Formula  Symmetry  Functional  Remark  Result
CeAsSb  P4/nmm  PBEsol+SOC  doubtful: the average over energy may be far from the value at the Fermi level itself, and can even change the other way  average DOS within approximately ±0.4 eV of the Fermi level 1.604 states/eV per atom
BaMg2P2O8  P-3  rSCAN  -  electron effective mass m* 0.52 m0